First-principles data

With r2SCAN, we obtain for Bi₂NiMg₆ (No. 189) a magnitude of the Bi quadrupole coupling constant of 409 MHz and a Bi NQR frequency ν_NQR (highest line) of 68.1 MHz.

With r2SCAN, we obtain for Zn₃AgPt₂ (No. 123) a g(E_F) of 0.23 per eV per atom.

With r2SCAN, we obtain for DyAuIn (P-62m) an imaginary part of the interband dielectric function at 0.5 eV of 11, an imaginary part of the interband dielectric function at 0.75 eV of 9.5, an imaginary part of the interband dielectric function at 1 eV of 32, an imaginary part of the interband dielectric function at 1.25 eV of 44, an imaginary part of the interband dielectric function at 1.5 eV of 37 and an imaginary part of the interband dielectric function at 2 eV of 21.

With r2SCAN, we obtain for Zr2Nb4C3Sb3 (C2/c) an average QTAIM charge of Zr of 1.67 e, an average QTAIM charge of Nb of 1.32 e, an average QTAIM charge of C of -1.96 e and an average QTAIM charge of Sb of -0.91 e.

With r²SCAN+U, we obtain for CoNiMg₆O₈ (No. 123) a bulk modulus B of 175 GPa.

Calculations on Pd₃NiTi₈ (No. 123) with r2SCAN yield a per-atom electron population of the occupied Ti(3d) states of 2.9, an occupied Ti 3d band center relative to the Fermi level of -1.54 eV, a per-atom electron population of the occupied Ni(3d) states of 8.8, an occupied Ni 3d band center relative to the Fermi level of -2.46 eV, a per-atom electron population of the occupied Pd(4d) states of 9.2 and an occupied Pd 4d band center relative to the Fermi level of -4.09 eV.

Calculations on SrCaMgSbAs (Cmc21) with r²SCAN+rVV10 yield an average QTAIM charge of Sr of 1.44 e, an average QTAIM charge of Ca of 1.40 e, an average QTAIM charge of Mg of 1.54 e, an average QTAIM charge of Sb of -2.17 e and an average QTAIM charge of As of -2.20 e.

Calculations on RhNiLaSbP (No. 129) with r2SCAN yield a per-atom electron population of the occupied P(3p) states of 3.6 and an occupied P 3p band center relative to the Fermi level of -4.20 eV.

With r2SCAN, we obtain for HgAg₂Li₂F₆ (No. 12) an electron effective mass at 5° from [101] of 0.49 m₀, an electron effective mass along [010] of 0.51 m₀ and an electron effective mass at 12° from [101̄] of 0.61 m₀.

Calculations on LiRaP (Pnma) with HSE06 yield a calculated minimum direct energy gap of 1.77 eV, a calculated band gap including spin-orbit coupling of 1.50 eV and a calculated lowest direct bandgap including spin-orbit interaction of 1.75 eV.

Calculations on BaPtSnGe2 (I4mm) with r2SCAN yield a total DOS at the Fermi energy calculated with SOC of 0.34 per eV per atom.

With r²SCAN+rVV10, we obtain for CeNa₅Se₄ (No. 71) an electron mass parallel to the a-axis of 7.2 m₀.